| crystal | symmetry | method | remark | result |
|---|---|---|---|---|
| Bi2I5Cl | P1 | HSE06 | - | calculated smallest direct band-gap energy Eg,dir 3.21 eV |
| NaCu2O3 | Cmmm | r2SCAN | - | photon-energy span of the hyperbolic band 0.88 eV; chroma C* 2; CIELAB L* 56; a* (+ red, − green) 2; colour coordinate b* 1; minimum ħω_p over polarizations 0.45 eV |
| BaHgCl2F | I4/mmm | HSE06 | - | calculated smallest direct band-gap energy Eg,dir 3.39 eV |
| Pb2UO5 | C2/c | r2SCAN | - | calculated band gap 1.8 eV |
| In4Ga3Se3 | P-3 | r²SCAN+rVV10 | - | net magnetic moment μ 0.0 μ_B/atom |
| Tb4MgO4Cl6 | P-3m1 | r2SCAN | 4f levels left out | calculated band gap 4.8 eV |
| Ba2WO5 | P4mm | r2SCAN | - | static dielectric constant 18 |
| perovskite CaPdH3 | - | PBE | - | formation energy from the elements -0.5 eV/atom |